First-principles data

According to PBE+D3(BJ), the Cd_Ga defect (next to 1 Ga and 3 S) in ordered GaSe₀.₅S₀.₅ (R3m) (doped with 7.14% cadmium) has a lattice parameter a of 3.722 Å, a lattice constant c of 22.98 Å, a doped-site bond distance d_avg, averaged over the 4 nearest neighbours of 2.563 Å and an atomic volume change ΔΩ/Ω0 of 0.218 %.
According to DFT (r2SCAN), the Sb_Zn defect in ordered Hg₀.₅Zn₀.₅S (R3m) (substituted fraction x = 1/7) has a lattice parameter a of 4.050 Å, a lattice constant c of 19.76 Å, a doped-site bond distance d_avg, averaged over the 4 nearest neighbours of 2.674 Å and an atomic volume change ΔΩ/Ω0 of 3.186 %.
At the DFT (PBEsol) level, the Sc_Ti defect in ordered Zr₀.₅Ti₀.₅C (R3̄m) (substituted fraction x = 1/7) shows a lattice parameter a of 3.197 Å, a lattice constant c of 15.55 Å, a doped-site bond distance d_avg, averaged over the 6 nearest neighbours of 2.266 Å and an atomic volume change ΔΩ/Ω0 of 1.383 %.
At the DFT (PBEsol) level, S substituting for Sb (next to 6 Au and 3 Ca) in Ca3Au3PSb2 (P-6) (16.7% S) shows a lattice parameter a of 7.251 Å, a lattice constant c of 4.296 Å, a doped-site bond distance d_avg, averaged over the 9 nearest neighbours of 2.944 Å and an atomic volume change ΔΩ/Ω0 of -0.861 %.
At the DFT (PBE) level, the Zn_Sc defect (site 1 of 2) in Sc₂CaSnO₆ (R3) (substituted fraction x = 1/8) shows a lattice parameter a of 5.492 Å, a lattice constant c of 14.67 Å, a doped-site bond distance d_avg, averaged over the 6 nearest neighbours of 2.166 Å and an atomic volume change ΔΩ/Ω0 of -0.360 %.
According to DFT (PBEsol), ordered Ta₀.₂₅Nb₀.₇₅P (Cm) has a lattice parameter a of 11.76 Å, a b lattice parameter of 3.321 Å, a lattice constant c of 6.628 Å, a theoretical density of 7.804 g/cc, an average distance from each atom to its closest neighbor of 2.515 Å and a lattice parameter β (conventional cell) of 106.4 deg.
At the DFT (PBE) level, the B_C defect (next to 1 Nb, 2 Ta and 3 Ti) in Ti₂NbTa₂C₅ (C2/m) (doped with 6.67% boron) shows a lattice parameter a of 10.40 Å, a b lattice parameter of 3.139 Å, a lattice constant c of 7.675 Å, a doped-site bond distance d_avg, averaged over the 6 nearest neighbours of 2.237 Å and an atomic volume change ΔΩ/Ω0 of 0.588 %.
At the DFT (PBEsol) level, the Bi_Sn defect (site 2 of 2) in MgZnSn₂O₆ (R3) (substituted fraction x = 1/8) shows a lattice parameter a of 5.328 Å, a lattice constant c of 14.12 Å, a doped-site bond distance d_avg, averaged over the 6 nearest neighbours of 2.227 Å and an atomic volume change ΔΩ/Ω0 of 1.626 %.
According to DFT (PBE), the Ga_Si defect in SiC (I4̄m2) (-1.2% biaxial strain in the (001) plane, 1/16 doping) has a lattice parameter a of 3.060 Å, a lattice constant c of 4.452 Å, a doped-site bond distance d_avg, averaged over the 4 nearest neighbours of 2.001 Å and an atomic volume change ΔΩ/Ω0 of 0.860 %.
At the PBE+D3(BJ) level, TiPtSe₄ (P3̄m1) shows a lattice parameter a of 3.636 Å and a lattice constant c of 10.81 Å.
According to DFT (PBEsol), the Ge_P defect (next to 1 B) in AlBP₂ (C2/m) (doped with 25% germanium) has a lattice parameter a of 12.12 Å, a b lattice parameter of 3.274 Å, a lattice constant c of 6.480 Å, a ⟨dNN⟩ at the dopant site of 2.050 Å and an atomic volume change ΔΩ/Ω0 of 2.300 %.
At the DFT (r2SCAN) level, the Al_Pb defect in Pd₆ZnPb (P4/mmm) (substituted fraction x = 1/4) shows a lattice parameter a of 5.615 Å, a lattice constant c of 3.935 Å, a doped-site bond distance d_avg, averaged over the 12 nearest neighbours of 2.745 Å and an atomic volume change ΔΩ/Ω0 of -1.934 %.
According to DFT (PBEsol), Ni substituting for Co (site 6 of 7) in Ir3Co7 (P3m1) (4.76% Ni) has a lattice parameter a of 2.599 Å, a lattice constant c of 20.18 Å, a doped-site bond distance d_avg, averaged over the 12 nearest neighbours of 2.554 Å and an atomic volume change ΔΩ/Ω0 of 0.102 %.
At the DFT (PBEsol) level, WMnCo2P2 (Pmn21) shows a lattice parameter a of 3.542 Å, a b lattice parameter of 5.792 Å, a lattice constant c of 6.660 Å, a theoretical density of 10.18 g/cc, an average distance from each atom to its closest neighbor of 2.259 Å and a smallest interatomic separation of 2.176 Å.
According to DFT (PBE), the Se_P defect (site 2 of 2) in In₃P₂As (P3m1) (doped with 12.5% selenium) has a lattice parameter a of 4.307 Å, a lattice constant c of 10.46 Å, a doped-site bond distance d_avg, averaged over the 4 nearest neighbours of 2.773 Å and an atomic volume change ΔΩ/Ω0 of 2.666 %.
According to DFT (LDA), the Sb_Si defect (site 2 of 2) in α-Si₃N₄ (substituted fraction x = 1/12) has a lattice parameter a of 7.918 Å, a lattice constant c of 5.628 Å, a doped-site bond distance d_avg, averaged over the 4 nearest neighbours of 2.025 Å and an atomic volume change ΔΩ/Ω0 of 4.753 %.
According to DFT (PBE), a sheet of TlF has a lattice parameter a of 3.840 Å, an average distance from each atom to its closest neighbor of 2.482 Å, a vertical height h between the lowest and highest atoms of 3.100 Å and an average distance between F and its 5 nearest neighbours of 2.724 Å.
According to DFT (PBE), Ba₂SnTiO₆ (Fm3̄m) has a lattice parameter a of 8.202 Å.
According to DFT (PBEsol), MnPd₂Li (Fm3̄m) has a lattice parameter a of 6.014 Å.
At the DFT (PBE) level, the Cl_S defect (next to 1 Hg and 3 Mg) in ordered Mg₀.₅Hg₀.₅S (R3m) (substituted fraction x = 1/14) shows a lattice parameter a of 4.190 Å, a lattice constant c of 20.25 Å, a doped-site bond distance d_avg, averaged over the 4 nearest neighbours of 2.868 Å and an atomic volume change ΔΩ/Ω0 of 2.923 %.
At the DFT (r2SCAN) level, the Ge_P defect (site 3 of 3) in ordered InP₀.₅As₀.₅ (P1) (substituted fraction x = 1/6) shows a lattice parameter a of 4.265 Å, a b lattice parameter of 7.333 Å, a lattice constant c of 11.32 Å, a doped-site bond distance d_avg, averaged over the 4 nearest neighbours of 2.607 Å and an atomic volume change ΔΩ/Ω0 of 0.976 %.
According to DFT (PBE), P substituting for C (4-fold site) in SnSi2C3 (Imm2) (1 in 15) has a lattice parameter a of 3.261 Å, a b lattice parameter of 9.949 Å, a lattice constant c of 4.667 Å, a doped-site bond distance d_avg, averaged over the 2 nearest neighbours of 2.190 Å and an atomic volume change ΔΩ/Ω0 of 3.521 %.
At the DFT (PBE) level, Si substituting for Ga (site 2 of 6) in Ga6As5Bi (Cm) (1 in 18) shows a lattice parameter a of 13.76 Å, a b lattice parameter of 4.175 Å, a lattice constant c of 11.77 Å, a doped-site bond distance d_avg, averaged over the 4 nearest neighbours of 2.441 Å and an atomic volume change ΔΩ/Ω0 of 0.165 %.
At the DFT (PBEsol) level, Pb substituting for Nb (next to 2 C and 4 N) in Hf2Nb2CN3 (Pm) (1 in 8) shows a lattice parameter a of 5.547 Å, a b lattice parameter of 3.199 Å, a lattice constant c of 5.510 Å, a doped-site bond distance d_avg, averaged over the 6 nearest neighbours of 2.400 Å and an atomic volume change ΔΩ/Ω0 of 3.355 %.
According to rev-vdW-DF2, Ga substituting for Sn in SnO (Pmmn) (under -1.6% of biaxial strain in the (100) plane, 6.25% Ga) has a lattice parameter a of 3.777 Å, a b lattice parameter of 3.857 Å, a lattice constant c of 4.672 Å, a doped-site bond distance d_avg, averaged over the 4 nearest neighbours of 2.161 Å and an atomic volume change ΔΩ/Ω0 of -1.862 %.
According to DFT (PBE), the N_C defect in C (Fd3̄m) (substituted fraction x = 1/32) has a lattice parameter a of 3.578 Å, a doped-site bond distance d_avg, averaged over the 4 nearest neighbours of 1.603 Å and an atomic volume change ΔΩ/Ω0 of 0.583 %.
At the DFT (PBE) level, SrCaSTe (R3m) shows a lattice parameter a of 4.385 Å, a lattice constant c of 21.72 Å, a theoretical density of 3.957 g/cc, an average distance from each atom to its closest neighbor of 3.039 Å and a smallest interatomic separation of 2.975 Å.
At the DFT (PBE) level, As substituting for S in galena (PbS) (Fm-3m) (1 in 16) shows a lattice parameter a of 6.001 Å, a doped-site bond distance d_avg, averaged over the 6 nearest neighbours of 2.974 Å and an atomic volume change ΔΩ/Ω0 of -0.584 %.
When TiSi (orthorhombic, Pnma) is measured, the density is 4.34 g/cm³ (printed as specific gravity). At the DFT (PBE) level, TiSi (Cmmm) shows a lattice parameter a of 3.639 Å, a b lattice parameter of 4.199 Å, a lattice constant c of 3.817 Å, a theoretical density of 4.325 g/cc, an average distance from each atom to its closest neighbor of 2.637 Å and an average distance between Ti and its 12 nearest neighbours of 2.751 Å.
At the DFT (PBEsol) level, ordered Hf₀.₅Zr₀.₅C (P4/nmm) shows a lattice parameter a of 3.280 Å, a lattice constant c of 9.276 Å, a theoretical density of 9.776 g/cc, an average distance from each atom to its closest neighbor of 2.303 Å and a smallest interatomic separation of 2.291 Å.
According to DFT (PBE), the Nb_W defect (site 2 of 2) in ordered W₀.₅Mo₀.₅N (P3m1) (substituted fraction x = 1/8) has a lattice parameter a of 5.748 Å, a lattice constant c of 5.729 Å, a doped-site bond distance d_avg, averaged over the 6 nearest neighbours of 2.216 Å and an atomic volume change ΔΩ/Ω0 of 0.358 %.
When Cu2HgGeS4 (I-42m) is measured, a = 5.487, c = 10.543 Å (stannite, 300 K). At the DFT (r2SCAN) level, stannite Cu₂HgGeS₄ (I4̄2m) shows a lattice parameter a of 5.511 Å and a lattice constant c of 10.48 Å.